Calculated properties

a-SiO$_2$ slab with 4.1 surface OH per nm², HfCl4 adsorbed on a full inhibitor layer of CF3COOH (bound by CF3COOH + OH* → C2O2F3* + H2O; 3.4 per nm²), A = 1.45 nm² per cell by transition-state theory on optB88-vdW//r²SCAN+rVV10 (remark: not checked against measurements; one patch of a glass that a learned potential made; the slab has a lower form; with estimated vibrations) -> Arrhenius activation energy of molecular desorption (250 °C) 0.74 eV, log10 of the rate constant of molecular desorption in s⁻¹ (150 °C) 9.1, log10 of the rate constant of molecular desorption in s⁻¹ (250 °C) 10.8, log10 of the rate constant of molecular desorption in s⁻¹ (350 °C) 11.9
bare Si0.5Ge0.5(100), with buckled dimers (p(2×2)), GeH4 adsorbed, 1.22 nm² cell by transition-state theory on rev-vdW-DF2//r²SCAN+rVV10 (remark: not checked against measurements; one random arrangement of the alloy) -> Arrhenius activation energy of molecular desorption (250 °C) 0.29 eV, log10 of the rate constant of molecular desorption in s⁻¹ (150 °C) 11.4, log10 of the rate constant of molecular desorption in s⁻¹ (250 °C) 12.1, log10 of the rate constant of molecular desorption in s⁻¹ (350 °C) 12.5, log10 of the rate constant of molecular desorption in s⁻¹ (450 °C) 12.8
amorphous MoO$_3$ with an OH density of 4.1 nm⁻², as a model of native Mo oxide, bis(acetylacetonato)dicarbonylruthenium adsorbed, A = 1.46 nm² per cell by transition-state theory on r²SCAN+rVV10 (remark: not checked against measurements; one patch of a glass that a learned potential made) -> Arrhenius activation energy of molecular desorption (250 °C) 1.16 eV, log10 of the prefactor of molecular desorption in s⁻¹ (250 °C) 19.8, log10 of the rate constant of molecular desorption in s⁻¹ (150 °C) 5.9, log10 of the rate constant of molecular desorption in s⁻¹ (250 °C) 8.6, log10 of the rate constant of molecular desorption in s⁻¹ (350 °C) 10.4, log10 of the rate constant of molecular desorption in s⁻¹ (450 °C) 11.7
amorphous HfO2 with 6.7 OH per nm², bis(cyclopentadienyl)dimethylhafnium adsorbed on a full inhibitor layer of trimethoxy(propyl)silane (bound by Si(nPr)(OMe)3 + H* → SiC5H13O2* + CH4O; 2.5 per nm²), less one molecule per cell,, 1.19 nm² cell by transition-state theory on optB88-vdW//r²SCAN+rVV10 (remark: not checked against measurements; one patch of a glass that a learned potential made; with estimated vibrations) -> Arrhenius activation energy of molecular desorption (250 °C) 1.16 eV, log10 of the rate constant of molecular desorption in s⁻¹ (150 °C) 4.0, log10 of the rate constant of molecular desorption in s⁻¹ (250 °C) 6.6, log10 of the rate constant of molecular desorption in s⁻¹ (350 °C) 8.4
a-Si$_3$N$_4$ slab terminated by NH$_2$ (4.3 nm⁻²) and NH (4.3 nm⁻²), dicarbonyl(cyclopentadienyl)(ethyl)ruthenium adsorbed, A = 1.16 nm² per cell by transition-state theory on rev-vdW-DF2//r²SCAN+rVV10 (remark: not checked against measurements; one patch of a glass that a learned potential made; the slab has a lower form) -> Arrhenius activation energy of molecular desorption (250 °C) 0.59 eV, log10 of the rate constant of molecular desorption in s⁻¹ (150 °C) 10.6, log10 of the rate constant of molecular desorption in s⁻¹ (250 °C) 12.0, log10 of the rate constant of molecular desorption in s⁻¹ (350 °C) 12.9
Mo(110), with half a layer of O in threefold hollows (2×1), aniline adsorbed, 1.12 nm² cell by transition-state theory on r²SCAN+rVV10 (remark: not checked against measurements) -> Arrhenius activation energy of molecular desorption (250 °C) 1.25 eV, log10 of the prefactor of molecular desorption in s⁻¹ (250 °C) 17.9, log10 of the rate constant of molecular desorption in s⁻¹ (150 °C) 3.0, log10 of the rate constant of molecular desorption in s⁻¹ (250 °C) 5.8, log10 of the rate constant of molecular desorption in s⁻¹ (350 °C) 7.8, log10 of the rate constant of molecular desorption in s⁻¹ (450 °C) 9.1
a-WO$_3$ surface (4.1 OH nm⁻²) representing the native oxide of tungsten, HfCl4 adsorbed on a full inhibitor layer of bis(dimethylamino)dimethylsilane (bound by SiMe2(NMe2)2 + 2 H* → SiC4H13N* + C2H7N; 2.0 per nm²), less one molecule per cell,, A = 1.46 nm² per cell by transition-state theory on r²SCAN+rVV10 (remark: not checked against measurements; one patch of a glass that a learned potential made; with estimated vibrations) -> Arrhenius activation energy of molecular desorption (250 °C) 2.07 eV, log10 of the prefactor of molecular desorption in s⁻¹ (250 °C) 17.8, log10 of the rate constant of molecular desorption in s⁻¹ (150 °C) -6.9, log10 of the rate constant of molecular desorption in s⁻¹ (250 °C) -2.2, log10 of the rate constant of molecular desorption in s⁻¹ (350 °C) 1.0
clean (100) surface of TiN, (2,4-dimethylpentadienyl)(ethylcyclopentadienyl)ruthenium adsorbed on a full inhibitor layer of acetic acid (bound by AcOH → C2H3O2* + ½ H2; 5.6 per nm²), less one molecule per cell,, A = 1.78 nm² per cell by transition-state theory on r²SCAN+rVV10 (remark: not checked against measurements; with estimated vibrations) -> Arrhenius activation energy of molecular desorption (250 °C) 1.17 eV, log10 of the prefactor of molecular desorption in s⁻¹ (250 °C) 18.9, log10 of the rate constant of molecular desorption in s⁻¹ (150 °C) 5.0, log10 of the rate constant of molecular desorption in s⁻¹ (250 °C) 7.6, log10 of the rate constant of molecular desorption in s⁻¹ (350 °C) 9.4
bare W(110), tetrakis(dimethylamido)hafnium adsorbed on a full inhibitor layer of butanoic acid (bound by nPrCOOH → C4H7O* + O* + ½ H2; 4.0 per nm²), 1.48 nm² cell by transition-state theory on rev-vdW-DF2//r²SCAN+rVV10 (remark: not checked against measurements; with estimated vibrations) -> Arrhenius activation energy of molecular desorption (250 °C) 0.67 eV, log10 of the rate constant of molecular desorption in s⁻¹ (150 °C) 11.1, log10 of the rate constant of molecular desorption in s⁻¹ (250 °C) 12.7
bare Ru(0001), HfCl4 adsorbed on a full inhibitor layer of pyridine (bound by pyridine → pyridine*; 2.5 per nm²), less one molecule per cell,, 1.57 nm² cell by transition-state theory on rev-vdW-DF2//r²SCAN+rVV10 (remark: not checked against measurements; with estimated vibrations) -> Arrhenius activation energy of molecular desorption (250 °C) 2.61 eV, log10 of the rate constant of molecular desorption in s⁻¹ (150 °C) -13.5, log10 of the rate constant of molecular desorption in s⁻¹ (250 °C) -7.5, log10 of the rate constant of molecular desorption in s⁻¹ (350 °C) -3.5
a-TiO$_2$ slab with 4.1 surface OH per nm², tricarbonyl(trimethylenemethane)ruthenium adsorbed on a full inhibitor layer of ethanol (bound by EtOH + OH* → C2H5O* + H2O; 4.1 per nm²), A = 1.46 nm² per cell by transition-state theory on optB88-vdW//r²SCAN+rVV10 (remark: not checked against measurements; one patch of a glass that a learned potential made; with estimated vibrations) -> Arrhenius activation energy of molecular desorption (250 °C) 0.73 eV, log10 of the rate constant of molecular desorption in s⁻¹ (150 °C) 8.8, log10 of the rate constant of molecular desorption in s⁻¹ (250 °C) 10.5, log10 of the rate constant of molecular desorption in s⁻¹ (350 °C) 11.6
4H-SiC(0001):H (one Si–H bond per topmost Si), bis(ethylcyclopentadienyl)ruthenium adsorbed, A = 0.98 nm² per cell by transition-state theory on ωB97M-V//r²SCAN+rVV10 (remark: not checked against measurements; crowded by its periodic images; on the hexagonally stacked one of this polytype's two terraces) -> Arrhenius activation energy of molecular desorption (250 °C) 0.67 eV, log10 of the rate constant of molecular desorption in s⁻¹ (150 °C) 8.8, log10 of the rate constant of molecular desorption in s⁻¹ (250 °C) 10.4, log10 of the rate constant of molecular desorption in s⁻¹ (350 °C) 11.4, log10 of the rate constant of molecular desorption in s⁻¹ (450 °C) 12.1
AlN(0001), with NH2 on three in four of the top Al atoms and NH3 on the rest, dicarbonyl(methylcyclopentadienyl)(nitrosyl)molybdenum adsorbed, 1.00 nm² cell by transition-state theory on ωB97M-V//r²SCAN+rVV10 (remark: not checked against measurements; the polar slab has an unscreened field) -> Arrhenius activation energy of molecular desorption (250 °C) 0.65 eV, log10 of the rate constant of molecular desorption in s⁻¹ (150 °C) 10.0, log10 of the rate constant of molecular desorption in s⁻¹ (250 °C) 11.5, log10 of the rate constant of molecular desorption in s⁻¹ (350 °C) 12.5, log10 of the rate constant of molecular desorption in s⁻¹ (450 °C) 13.2
hydroxylated monoclinic ZrO$_2$($\bar{1}$11) with 4.5 bridging OH nm⁻², MoO2Cl2 adsorbed on a full inhibitor layer of trimethoxy(propyl)silane (bound by Si(nPr)(OMe)3 + H* → SiC5H13O2* + CH4O; 2.3 per nm²), less one molecule per cell,, A = 1.33 nm² per cell by transition-state theory on ωB97M-V//r²SCAN+rVV10 (remark: not checked against measurements; with estimated vibrations) -> Arrhenius activation energy of molecular desorption (400 °C) 2.58 eV, log10 of the rate constant of molecular desorption in s⁻¹ (250 °C) -6.2, log10 of the rate constant of molecular desorption in s⁻¹ (400 °C) -0.7, log10 of the rate constant of molecular desorption in s⁻¹ (550 °C) 2.8
clean Co(0001), HfCl4 adsorbed on a full inhibitor layer of aniline (bound by aniline → C6H6N* + ½ H2; 2.0 per nm²), less one molecule per cell,, A = 1.47 nm² per cell by transition-state theory on rev-vdW-DF2//r²SCAN+rVV10 (remark: not checked against measurements; with estimated vibrations) -> Arrhenius activation energy of molecular desorption (250 °C) 2.18 eV, log10 of the rate constant of molecular desorption in s⁻¹ (150 °C) -8.5, log10 of the rate constant of molecular desorption in s⁻¹ (250 °C) -3.5, log10 of the rate constant of molecular desorption in s⁻¹ (350 °C) -0.1
amorphous Al2O3 with 7.2 OH per nm², bis(ethylcyclopentadienyl)ruthenium adsorbed on a full inhibitor layer of butylphosphonic acid (bound by BuPO3H2 + OH* → PC4H10O3* + H2O; 5.4 per nm²), 1.11 nm² cell by transition-state theory on rev-vdW-DF2//r²SCAN+rVV10 (remark: not checked against measurements; one patch of a glass that a learned potential made; the reference layer relaxed to a lower form; the slab has a lower form; with estimated vibrations) -> Arrhenius activation energy of molecular desorption (250 °C) 0.55 eV, log10 of the rate constant of molecular desorption in s⁻¹ (150 °C) 11.6, log10 of the rate constant of molecular desorption in s⁻¹ (250 °C) 12.9
clean Pt(111), MoOF4 adsorbed, A = 1.07 nm² per cell by transition-state theory on optB88-vdW//r²SCAN+rVV10 (remark: not checked against measurements; its electronic state is in doubt) -> Arrhenius activation energy of molecular desorption (250 °C) 0.42 eV, log10 of the rate constant of molecular desorption in s⁻¹ (150 °C) 10.9, log10 of the rate constant of molecular desorption in s⁻¹ (250 °C) 11.9, log10 of the rate constant of molecular desorption in s⁻¹ (350 °C) 12.5, log10 of the rate constant of molecular desorption in s⁻¹ (450 °C) 12.9
amorphous Si$_2$N$_2$O surface model with NH$_2$, OH and NH groups at respective areal densities of 1.7, 3.4 and 3.4 nm⁻², Ge2H6 adsorbed, A = 1.18 nm² per cell by transition-state theory on HSE06-D3(BJ)//r²SCAN+rVV10 (remark: not checked against measurements; one patch of a glass that a learned potential made; the slab has a lower form) -> Arrhenius activation energy of molecular desorption (250 °C) 0.49 eV, log10 of the rate constant of molecular desorption in s⁻¹ (150 °C) 10.0, log10 of the rate constant of molecular desorption in s⁻¹ (250 °C) 11.2, log10 of the rate constant of molecular desorption in s⁻¹ (350 °C) 11.9, log10 of the rate constant of molecular desorption in s⁻¹ (450 °C) 12.4
Cu$_2$O(100) slab with 5.6 bridge-bonded OH per nm² (native Cu oxide model), HfCl4 adsorbed on a full inhibitor layer of 3-hexyne (bound by hexyne + H* → C6H11*; 2.8 per nm²), less one molecule per cell,, A = 1.43 nm² per cell by transition-state theory on r²SCAN+rVV10 (remark: not checked against measurements; with estimated vibrations) -> Arrhenius activation energy of molecular desorption (250 °C) 1.44 eV, log10 of the prefactor of molecular desorption in s⁻¹ (250 °C) 17.1, log10 of the rate constant of molecular desorption in s⁻¹ (150 °C) 0.0, log10 of the rate constant of molecular desorption in s⁻¹ (250 °C) 3.3, log10 of the rate constant of molecular desorption in s⁻¹ (350 °C) 5.5